| formula | symmetry | case | theory | remark | result | experiment |
|---|---|---|---|---|---|---|
| BaTa2Se4 | Pbcm, no. 57 | - | DFT-HSE06 | with spin-orbit coupling | energy relative to the most stable decomposition products 41 meV atom⁻¹ | - |
| Lu6IrO12 | R-3 | - | DFT-r2SCAN | - | calculated density 9.85 g cm⁻³; energy relative to the most stable decomposition products -32 meV atom⁻¹; energy of cohesion 6.77 eV/atom | - |
| La3AgIn2Se8 | I-42d, no. 122 | - | r2SCANh | - | cell volume per atom 28 Å3/atom | - |
| BiCuTe2 | R3m, no. 160 | - | DFT-r2SCAN | - | formation energy from the elements -0.1 eV/atom | BiCuTe2 (phase not stated): formation enthalpy = -61.3 kJ/mol (298 K, EMF) |
| LiYTi2O6 | Pmc21 | - | DFT-r2SCAN | - | shear modulus μ 79 GPa; modulus of elasticity 202 GPa | - |
| Ca4Mn4Sn3Sb | P4mm, no. 99 | double counting: fixed, bands: r2scan, kelvin: 600 | r2SCAN+DMFT at 600 K with a fixed double counting, paramagnetic, with an assumed rate for phonons | - | ρ(T = 600 K) calculated within DMFT 1036 uOhm cm; paramagnetic-state thermoelectric power at 600 K from dynamical mean-field theory -55 uV/K | - |
| Sr3In2O6 | I4/mmm, no. 139 | gap: G0W0 | G0W0 from r2SCAN | - | calculated Eg^dir (G0W0, no excitonic effects) 3.65 eV | - |
| CdAl3Sb4 (101) | I-42m, no. 121 | - | DFT-r2SCAN | - | surface energy per unit area 0.5 J/m² | - |
| ZnSc9N10 (001) | P4/m, no. 83 | - | DFT-r2SCAN | - | surface energy per unit area 1.3 J/m² | - |
| LaZnSi | P-6m2, no. 187 | - | r2SCAN with the coupling to phonons | - | electronic specific heat coefficient γ calculated with r2SCAN 6.74 mJ/(mol K²) | - |
| CsGeH3 (001) | P21/m, no. 11 | - | r2SCAN+rVV10 | - | surface energy per unit area 0.1 J/m² | - |
| ScSiO2N | C2/m, no. 12 | - | DFT-r2SCAN | - | cell volume per atom 11 Å3/atom | - |
| OsO2Br2 | I4/mmm, no. 139 | - | r2SCAN+rVV10 | - | compression modulus 69 GPa | - |
| O3-NaScO2 | - | - | DFT-r2SCAN | - | net spin moment 0.0 μ_B/atom | - |
| Ba2BiMgO6 | Fm-3m, no. 225 | - | r2SCAN+rVV10 | - | net spin moment 0.1 μ_B/atom | - |
| Ac4AsS3 | Cmmm, no. 65 | - | DFT-r2SCAN | - | formation energy from the elements -2.2 eV/atom | - |